At the HISS level, an O vacancy plus added NH near the interface between amorphous HfO2 and the amorphous In2O3 beneath it (at a depth of 1.0 Å in amorphous HfO2 from interface 1) (remark: one site in one model; a lower structure may be missing; the passivant doesn't stay bonded at the defect; its depth differs with its charge; not checked against measurements) shows a passivation reaction energy (negative if exothermic) exchanging atoms with N2 molecules and H2 molecules (Fermi level at mid-gap of amorphous In2O3) of 0.02 eV and a passivation reaction energy (negative if exothermic) from NH3, releasing H2 (Fermi level at mid-gap of amorphous In2O3) of 1.24 eV.
At the r2SCAN meta-GGA level, a near-interfacial (V_O + NH) defect in a-SiO2/a-InGaZnO4 heterostructure model 2 (at a depth of 5.7 Å in amorphous SiO2 from interface 1) (remark: one site in one model; not checked against measurements) shows a passivation reaction energy (negative if exothermic) exchanging atoms with N2 molecules and H2 molecules (Fermi level at mid-gap of amorphous InGaZnO4) of -2.48 eV and a passivation reaction energy (negative if exothermic) from NH3, releasing H2 (Fermi level at mid-gap of amorphous InGaZnO4) of -1.49 eV.
At the HSE06 hybrid DFT level, an O vacancy with added NH near the interface of amorphous Al2O3 on amorphous In3GaZn2O8 (0.4 Å into the amorphous In3GaZn2O8 from interface 1) (remark: one site in one model; a lower structure may be missing; includes a wider rearrangement of the stack; not checked against measurements) shows a passivation reaction energy (negative if exothermic) exchanging atoms with N2 molecules and H2 molecules (Fermi level at mid-gap of amorphous In3GaZn2O8) of 1.05 eV and a passivation reaction energy (negative if exothermic) from NH3, releasing H2 (Fermi level at mid-gap of amorphous In3GaZn2O8) of 2.16 eV.
According to HSE06 hybrid DFT, an O vacancy with added NH near the interface of Si4O5N2 on Si(001) (at a depth of 0.3 Å in amorphous Si4O5N2 from interface 1) (remark: one site in one model; not checked against measurements) has a passivation reaction energy (negative if exothermic) exchanging atoms with N2 molecules and H2 molecules (Fermi level at mid-gap of Si) of -2.13 eV and a passivation reaction energy (negative if exothermic) from NH3, releasing H2 (Fermi level at mid-gap of Si) of -1.02 eV.
According to HSE06 hybrid DFT, a Si dangling bond (backed by two Ge and one Si) with added NH2 near the interface of HfO2/SiO2 on Si0.75Ge0.25(001) strained to Si (0.6 Å inside Si0.75Ge0.25 from its lower (001) interface with SiO2 (interface 4)) (remark: one site in one model; the site was built around H, so may be tight; a lower structure may be missing; the passivant also bonds to other atoms; not checked against measurements) has a passivation reaction energy (negative if exothermic) exchanging atoms with N2 molecules and H2 molecules (Fermi level at mid-gap of Si0.75Ge0.25) of -1.74 eV and a passivation reaction energy (negative if exothermic) from NH3, releasing 1/2 H2 (Fermi level at mid-gap of Si0.75Ge0.25) of -0.62 eV.
At the r2SCAN meta-GGA level, an O vacancy plus added NH near the interface between amorphous Al2O3 and the amorphous InGaZnO4 beneath it (at a depth of 2.0 Å in amorphous Al2O3 from interface 1) (remark: one site in one model; a lower structure may be missing; not checked against measurements) shows a passivation reaction energy (negative if exothermic) exchanging atoms with N2 molecules and H2 molecules (Fermi level at mid-gap of amorphous InGaZnO4) of 0.59 eV and a passivation reaction energy (negative if exothermic) from NH3, releasing H2 (Fermi level at mid-gap of amorphous InGaZnO4) of 1.58 eV.